Crystal  Space group  System  Method  Remark  Result
TiNiAl5  R3m  -  HSE06  -  density of states N(E) averaged over approximately E$_{F}$ ± 0.4 eV 0.391 states/eV per atom
Pd$_{3}$Al  I4/mcm  tin replacing aluminum, 1 in 8  r2SCAN  -  density of states N(E) averaged over approximately E$_{F}$ ± 0.4 eV 0.495 states/eV per atom
rock-salt HgTe  -  -  WC  -  density of states N(E) averaged over approximately E$_{F}$ ± 0.4 eV 0.552 states/eV per atom
Sb$_{4}$Se$_{3}$  R-3m  tellurium replacing selenium (site 3 of 3), 5.56% Te  LDA  -  density of states N(E) averaged over approximately E$_{F}$ ± 0.4 eV 0.127 states/eV per atom
Ag7Al  P4/mmm  Zn substituting for Al, 1 in 4  HSE06  doubtful  density of states N(E) averaged over approximately E$_{F}$ ± 0.4 eV 0.263 states/eV per atom
Heusler FeCo$_{2}$Ge  -  -  LDA  -  density of states N(E) averaged over approximately E$_{F}$ ± 0.4 eV 1.285 states/eV per atom; maximum atom-resolved spin moment 2.661 μ_B
Ta$_{3}$Si$_{2}$  P4/mbm  neutral tantalum antisite on the silicon site, 30-atom cell  HISS  -  density of states N(E) averaged over approximately E$_{F}$ ± 0.4 eV 0.374 states/eV per atom
orthorhombic RuB$_{2}$  -  calcium replacing ruthenium, 1 in 8  HSE06  -  density of states N(E) averaged over approximately E$_{F}$ ± 0.4 eV 0.160 states/eV per atom
Ge$_{2}$Si$_{3}$C$_{5}$  P1  -  vdW-DF3-opt2  -  density of states N(E) averaged over approximately E$_{F}$ ± 0.4 eV 0.128 states/eV per atom
HfPdNiAl  P-6m2  neutral nickel antisite on the hafnium site (14-fold site), 32-atom cell  optB88-vdW  -  density of states N(E) averaged over approximately E$_{F}$ ± 0.4 eV 0.592 states/eV per atom
Mo$_{4}$Al$_{3}$  I4/mmm  gallium replacing aluminum (next to 8 Al and 6 Mo), 1 in 15  vdW-DF3-opt1  -  density of states N(E) averaged over approximately E$_{F}$ ± 0.4 eV 0.545 states/eV per atom
ZrNbCGe  P-3m1  neutral germanium antisite on the niobium site, 32-atom cell  LDA  -  density of states N(E) averaged over approximately E$_{F}$ ± 0.4 eV 0.403 states/eV per atom